DFT results

Within r2SCAN, rhombohedral ordered In$_{0.5}$Al$_{0.5}$P$_{0.75}$Sb$_{0.25}$ in R3m (under biaxial strain of +2% in the (11$\bar{2}$0) plane, other dimensions fixed) is found to have a strain energy of 10.05 meV atom⁻¹ and a ⟨σ$_∥$⟩ (tension positive) of 3.058 GPa.

Within r²SCAN+SOC, rhombohedral HfCdN$_2$ in R$\bar{3}$m ((0001)-plane biaxial strain: +1.6%) is found to have a strain energy of 8.908 meV atom⁻¹ and a ⟨σ$_∥$⟩ (tension positive) of 6.894 GPa.

trigonal ordered Mg$_{0.25}$Cd$_{0.75}$Se$_{0.25}$Te$_{0.75}$ in P3m1 (ε_[11$\bar{2}$0] = -0.75%, uniaxial) was studied in PET-MAD-S 1.6 (machine-learned potential), where its strain energy equals 0.202 meV atom⁻¹ and its longitudinal stress in uniaxial tension (+) or compression (−) equals -0.252 GPa.

tetragonal Mg$_3$BN$_3$ (magnesium boron nitride) in P4/mmm ([110] axis strained by +2.4%, remaining dimensions unchanged) was studied in r2SCAN, where its strain energy equals 3.380 meV atom⁻¹ and its longitudinal stress in uniaxial tension (+) or compression (−) equals 4.368 GPa.

Within PET-OMat-S (machine-learned potential), trigonal GeSi$_2$ in P3m1 ([0001] axis strained by +2.4%, remaining dimensions unchanged) is found to have a strain energy of 6.309 meV atom⁻¹ and a longitudinal stress in uniaxial tension (+) or compression (−) of 3.851 GPa.

rhombohedral ordered Mg$_{0.6}$Zn$_{0.4}$O in R$\bar{3}$m ((0001)-plane biaxial strain: -0.8%) was studied in PBEsol, where its strain energy equals 1.556 meV atom⁻¹ and its ⟨σ$_∥$⟩ (tension positive) equals -3.017 GPa.

rhombohedral ordered In$_{0.8}$Ga$_{0.2}$P$_{0.4}$Sb$_{0.6}$ in R3m ((0001)-plane biaxial strain: +1.6%) was studied in vdW-DF-cx, where its strain energy equals 4.787 meV atom⁻¹ and its ⟨σ$_∥$⟩ (tension positive) equals 1.515 GPa.

Within LDA, rhombohedral PbBrI in R$\bar{3}$m ((0001)-plane biaxial strain: +2%) is found to have a strain energy of 2.594 meV atom⁻¹ and a ⟨σ$_∥$⟩ (tension positive) of 0.569 GPa.

Within PET-OMAD-S (machine-learned potential), orthorhombic BiPtTe in Pmn2$_1$ (ε_[001] = +0.8%, uniaxial) is found to have a strain energy of 0.312 meV atom⁻¹ and a longitudinal stress in uniaxial tension (+) or compression (−) of 0.525 GPa.

tetragonal K$_3$VO$_4$ (potassium orthovanadate) in I$\bar{4}$2m ((001)-plane biaxial strain: +2%) was studied in PET-OMat-S (machine-learned potential), where its strain energy equals 1.230 meV atom⁻¹ and its ⟨σ$_∥$⟩ (tension positive) equals 0.324 GPa.

Within PET-OMAD-S (machine-learned potential), rhombohedral Sn$_2$AuSb in R$\bar{3}$m ((0001)-plane biaxial strain: +1%) is found to have a strain energy of 0.892 meV atom⁻¹ and a ⟨σ$_∥$⟩ (tension positive) of 0.554 GPa.

rhombohedral InK$_2$CsCl$_6$ in R3 (under biaxial strain of +2% in the (0001) plane, other dimensions fixed) was studied in r2SCAN, where its strain energy equals 3.253 meV atom⁻¹ and its ⟨σ$_∥$⟩ (tension positive) equals 0.716 GPa.

Within PET-OMAD-S (machine-learned potential), rhombohedral SnRh$_2$Ba in R$\bar{3}$m (ε_[0001] = +0.75%, uniaxial) is found to have a strain energy of 0.336 meV atom⁻¹ and a longitudinal stress in uniaxial tension (+) or compression (−) of 0.592 GPa.

Within r2SCAN, trigonal ZnS (zinc sulfide) in P3m1 ((11$\bar{2}$0)-plane biaxial strain: +2%) is found to have a strain energy of 6.982 meV atom⁻¹ and a ⟨σ$_∥$⟩ (tension positive) of 2.838 GPa.

Within SevenNet-0 (machine-learned potential), tetragonal ordered MgSe$_{0.4}$Te$_{0.6}$ in I$\bar{4}$m2 ([001] axis strained by +1.6%, remaining dimensions unchanged) is found to have a strain energy of 1.293 meV atom⁻¹ and a longitudinal stress in uniaxial tension (+) or compression (−) of 0.827 GPa.

YSc2In2N5 in R-3m (-1.5% biaxial strain in the (0001) plane) was studied in r2SCAN, where its strain energy equals 8.277 meV atom⁻¹ and its ⟨σ$_∥$⟩ (tension positive) equals -6.881 GPa.

monoclinic ordered Ga$_{0.5}$Al$_{0.5}$BN$_2$ in Pm ((010)-plane biaxial strain: +1.5%) was studied in r²SCAN-L, where its strain energy equals 7.644 meV atom⁻¹ and its ⟨σ$_∥$⟩ (tension positive) equals 9.624 GPa.

cubic ordered Ga$_{0.75}$Al$_{0.25}$N in P$\bar{4}$3m (ε_[001] = -0.8%, uniaxial) was studied in GFN1-xTB (tight binding), where its strain energy equals 0.250 meV atom⁻¹ and its longitudinal stress in uniaxial tension (+) or compression (−) equals -0.760 GPa.

Within r2SCAN, Mg5SSe4 in I4/mmm (-1.5% biaxial strain in the (001) plane) is found to have a strain energy of 4.273 meV atom⁻¹ and a ⟨σ$_∥$⟩ (tension positive) of -2.378 GPa.

K₄SeSO₆ in P3m1, #156 (-1% biaxial strain in the (0001) plane) was studied in r²SCAN+D3(BJ), where its strain energy equals 0.764 meV atom⁻¹ and its ⟨σ$_∥$⟩ (tension positive) equals -0.686 GPa.

Within r2SCAN, chalcostibite copper antimony disulfide in Pnma (ε_[100] = +1.5%, uniaxial) is found to have a strain energy of 1.459 meV atom⁻¹ and a longitudinal stress in uniaxial tension (+) or compression (−) of 1.473 GPa.

Within rev-vdW-DF2, rock-salt calcium oxide (ε_[110] = -1.6%, uniaxial) is found to have a strain energy of 2.189 meV atom⁻¹ and a longitudinal stress in uniaxial tension (+) or compression (−) of -3.151 GPa.

chalcopyrite copper gallium sulfide ([110] axis strained by -3%, remaining dimensions unchanged) was studied in PET-OMat-S (machine-learned potential), where its strain energy equals 7.183 meV atom⁻¹ and its longitudinal stress in uniaxial tension (+) or compression (−) equals -4.148 GPa.

trigonal Sn$_2$Ca in P$\bar{3}$m1 (ε_[11$\bar{2}$0] = +1.5%, uniaxial) was studied in PET-OMat-S (machine-learned potential), where its strain energy equals 0.819 meV atom⁻¹ and its longitudinal stress in uniaxial tension (+) or compression (−) equals 0.552 GPa.

TlInZnSiTe4 in I222 (+0.5% uniaxial strain along [100]) was studied in LDA, where its strain energy equals 0.107 meV atom⁻¹ and its longitudinal stress in uniaxial tension (+) or compression (−) equals 0.308 GPa.

Within SevenNet-l3i5 (machine-learned potential), tetragonal CoWZrSi$_2$ in I$\bar{4}$m2 ((110)-plane biaxial strain: +1.5%) is found to have a strain energy of 6.037 meV atom⁻¹ and a ⟨σ$_∥$⟩ (tension positive) of 4.147 GPa.

Within PBEsol, orthorhombic GeO$_2$ (germanium dioxide) in Pna2$_1$ ([100] axis strained by +1%, remaining dimensions unchanged) is found to have a strain energy of 0.203 meV atom⁻¹ and a longitudinal stress in uniaxial tension (+) or compression (−) of 0.422 GPa.

Within r2SCAN, triclinic W$_2$BiCuO$_8$ in P1 ((001)-plane biaxial strain: +0.5%) is found to have a strain energy of 0.377 meV atom⁻¹ and a ⟨σ$_∥$⟩ (tension positive) of 0.910 GPa.

GeSiC2 in P-4m2 (+3% biaxial strain in the (001) plane) was studied in MACE-MPA-0 (machine-learned potential), where its strain energy equals 19.77 meV atom⁻¹ and its ⟨σ$_∥$⟩ (tension positive) equals 8.840 GPa.

Within r2SCAN, orthorhombic AgLaBaS$_3$ in Cmcm (ε_[001] = +1.5%, uniaxial) is found to have a strain energy of 1.316 meV atom⁻¹ and a longitudinal stress in uniaxial tension (+) or compression (−) of 1.051 GPa.

Within SCAN, MgMoN2 in P63/mmc (+1.6% biaxial strain in the (11-20) plane) is found to have a strain energy of 8.850 meV atom⁻¹ and a ⟨σ$_∥$⟩ (tension positive) of 9.078 GPa.

Within TM, β-silicon nitride in P6$_3$/m ((0001)-plane biaxial strain: +0.5%) is found to have a strain energy of 0.813 meV atom⁻¹ and a ⟨σ$_∥$⟩ (tension positive) of 2.811 GPa.